{"compound": "HBr adsorbed on Al-terminated γ-TiAl(110)", "method": "RPBE//rev-vdW-DF2", "remark": "the same calculation in rev-vdW-DF2 missed its lab check", "adsorption energy E_ads (negative = bound) [eV]": -0.01}